Simulation summary

elemental tantalum (Ta) [Im-3m, No. 229], in tension along [111], other stresses relaxed / r2SCAN meta-GGA (remark: the structure may change to another form before the highest stress; past the first instability in r2SCAN) / stiffness of the softest long-wavelength acoustic wave (at 22.5% tensile strain) 14.9 GPa / stiffness of the softest long-wavelength acoustic wave (at 25% tensile strain) 9.5 GPa / stiffness of the softest long-wavelength acoustic wave (at 27.5% tensile strain) 3.4 GPa / stiffness of the softest long-wavelength acoustic wave (at 32.5% tensile strain) -10.3 GPa
nickel monosilicide (NiSi) [Pnma, No. 62], MnP-type structure, axes b < a < c, in biaxial tension in (100), equal strains in the plane, free along its normal / r2SCAN meta-GGA / stiffness of the softest long-wavelength acoustic wave (at 6% biaxial strain) 27.2 GPa